Calculated properties

Task: estimate the r2SCAN+rVV10 result for the etch step (*O)3SiF + HF(g) + MeOH(g) → (*O)2SiF2 + *OH + CH3OH(g) (HF breaking the Si-O back bond, with MeOH as the proton's relay) on hydroxylated α-cristobalite SiO₂(101) (4.9 OH/nm², single silanols) (in-plane cell area of 1.63 nm²) (remark: not checked against measurements; a better way to the gas may need less).
Answer: desorption energy of the gas-phase product 0.65 eV

Task: estimate the HSE06-D3(BJ)//r2SCAN+rVV10 with a ωB97M-V cluster correction result for the reaction Si2H5* + H* → SiH2* + SiH4(g) (elimination from an adsorbed fragment; the group's SiH3 leaves with the other site's H) at two neighbouring atoms of a step's edge (Si-Si2H5 and Si-H) on 2×1-reconstructed Si(001) with unrebonded SB steps, otherwise H-terminated (surface supercell of 4.73 nm²) (remark: not checked against measurements; includes a rearrangement after desorption).
Answer: desorption energy of the gaseous product -1.21 eV